formula	system	method	remark	result
a-Si:H with 10 at.% H (H₁₂Si₁₀₈ model)	reaction Si-H + HCl → Si-Cl + H2 of one molecule with one Si-H bond, at one 1.49 Å bond picked for a low transition state, with the attacked Si bonded to H at 1.49, Si at 2.40, Si at 2.44 and Si at 2.47 Å, and the leaving H to 1 Si, in the product	r2SCAN+rVV10	a learned potential made the glass	net charge on the attacked Si by Bader partitioning 0.57 e; Bader effective charge of the Cl atom originating from the molecule -0.75 e
amorphous Si₄₀O₄₀N₁₈C₁₀H₁₄ cell representing SiOCN with 11 at.% H	reaction Si-O + H2S → Si-SH + H-O of one molecule with one Si-O bond, at the TS for a typical Si–O bond with length 1.62 Å and Si–O–Si angle 120°, attacked Si having 3 O and 1 N neighbors, leaving O having 2 Si	r2SCAN+rVV10	the glass is a bond-switching model; the attacked bond doesn't fully break	net charge on the attacked Si by Bader partitioning 3.14 e; AIM charge on the departing oxygen atom -1.57 e; Bader effective charge of the S atom originating from the molecule -0.56 e; Bader charge on the transferred H atom 0.66 e
organosilicate glass (SiCOH) with 25% of its bridges as Si-CH₂-Si (Si₃₂C₁₆O₄₈H₃₂ model)	reaction Si-O + H2S → Si-SH + H-O of one molecule with one Si-O bond, product structure from scission of a representative 1.63 Å bond in a 144° Si–O–Si bridge, target Si originally bound to 4 O, departing O to 2 Si	r2SCAN+rVV10	the glass is a bond-switching model	net charge on the attacked Si by Bader partitioning 3.15 e; AIM charge on the departing oxygen atom -1.44 e; Bader effective charge of the S atom originating from the molecule -0.63 e; Bader charge on the transferred H atom 0.64 e
amorphous SiC:H with a hydrogen content of 42 at.% (simulation cell Si₄₀C₄₄H₆₀)	reaction Si-C + HBr → Si-Br + H-C of one molecule with one Si-C bond, at one 1.89 Å bond picked for a low product, with the attacked Si bonded to 4 C, and the leaving C to 1 H and 3 Si at angles of 84°, 113° and 116° to the bond, with the molecule beside it, before it reacts	r2SCAN+rVV10	the glass is a bond-switching model	net charge on the attacked Si by Bader partitioning 2.78 e; AIM charge on the departing carbon atom -2.01 e; Bader effective charge of the Br atom originating from the molecule -0.12 e; Bader charge on the transferred H atom 0.11 e
amorphous Si₄₄O₆₆ cell representing SiOₓ at x = 1.5	reaction Si-Si + HCl → Si-Cl + H-Si of one molecule with one Si-Si bond, IS with molecule adjacent, typical 2.31 Å Si–Si bond with attacked Si (1 O, 3 Si) and leaving Si (3 O, 1 Si, angles to the bond 105°, 111°, 116°)	r2SCAN+rVV10	the glass is a bond-switching model	net charge on the attacked Si by Bader partitioning 1.19 e; AIM charge on the departing silicon atom 2.31 e; Bader effective charge of the Cl atom originating from the molecule -0.38 e; Bader charge on the transferred H atom 0.37 e
bond-switching model of amorphous SiO₂ at normal density	reaction Si-O + H2 → Si-H + H-O of one molecule with one Si-O bond, at one 1.64 Å Si–O bond picked for a low product, with the attacked Si bonded to 4 O, and the leaving O to 2 Si at 143° to the bond, before the molecule arrives	r2SCAN+rVV10	the glass is a bond-switching model	net charge on the attacked Si by Bader partitioning 3.26 e; AIM charge on the departing oxygen atom -1.63 e
borophosphosilicate glass (BPSG) with 3 B and 2 P atoms per 14 Si atoms (Si₂₈B₆P₄O₇₅ cell)	reaction Si-O + H2S → Si-SH + H-O of one molecule with one Si-O bond, at one 1.6 Å bond picked for a low product, with the attacked Si bonded to 4 O, and the leaving O to 1 B and 1 Si at an angle of 140° to the bond, at the transition state	r2SCAN+rVV10	the glass is a bond-switching model	net charge on the attacked Si by Bader partitioning 3.14 e; AIM charge on the departing oxygen atom -1.52 e; Bader effective charge of the S atom originating from the molecule -0.48 e; Bader charge on the transferred H atom 0.52 e
Si₄O₅N₂ (amorphous)	reaction Si-O + HCl → Si-Cl + H-O of one molecule with one Si-O bond, in the product formed at one typical bond 1.61 Å long, which had 2 O and 2 N around the attacked silicon and 2 Si around the outgoing oxygen at 167° to the bond	r2SCAN+rVV10	a learned potential made the glass	net charge on the attacked Si by Bader partitioning 3.11 e; AIM charge on the departing oxygen atom -1.51 e; Bader effective charge of the Cl atom originating from the molecule -0.75 e; Bader charge on the transferred H atom 0.67 e
hydrogen-free a-SiOC containing 9 at.% carbon (Si₄₂C₁₀O₆₄ cell)	reaction Si-C + CH3OH → Si-OCH3 + H-C of one molecule with one Si-C bond, at one 1.95 Å bond picked as typical, with the attacked Si bonded to 2 O and 2 C, and the leaving C to 4 Si at angles of 96°, 103° and 127° to the bond, with the molecule beside it, before it reacts	r2SCAN+rVV10	the glass is a bond-switching model	net charge on the attacked Si by Bader partitioning 2.98 e; AIM charge on the departing carbon atom -2.61 e; Bader effective charge of the O atom originating from the molecule -1.19 e; Bader charge on the transferred H atom 0.62 e
Si₃₀C₁₀O₅₅H₃₀ model of organosilicate glass (SiCOH) with a methyl-to-silicon ratio of 1:3	reaction Si-O + H2S → Si-SH + H-O of one molecule with one Si-O bond, at one 1.63 Å bond picked for a low product, with the attacked Si bonded to 3 O and 1 C, and the leaving O to 2 Si at an angle of 151° to the bond, at the transition state	r2SCAN+rVV10	the glass is a bond-switching model	net charge on the attacked Si by Bader partitioning 2.98 e; AIM charge on the departing oxygen atom -1.54 e; Bader effective charge of the S atom originating from the molecule -0.51 e; Bader charge on the transferred H atom 0.54 e